Computed values

vdW-DF-cx run on titanium bismuth nitride Ti2Bi2N (#166) finished: atomic volume = 19 Å³/atom
DFT (PBEsol) run on Fe12Co9Ge2C6 (#225) finished: shear elastic modulus = 136 GPa, Young's modulus of elasticity = 351 GPa
r2SCAN meta-GGA run on potassium tin oxide K2SnO2 (#2) finished: net magnetization = 0.0 μB/atom
r2SCAN meta-GGA run on YSGG garnet finished: net magnetization = 0.0 μB/atom